Calculated properties

CdHg5S4Te2 in P3m1, No. 156, +1% [11-20] uniaxial strain
functional: HISS
volume: 28.3 Å³ per atom

Li2ScTlS2Se2 in P1
functional: r²SCANh
volume: 24.9 Å³ per atom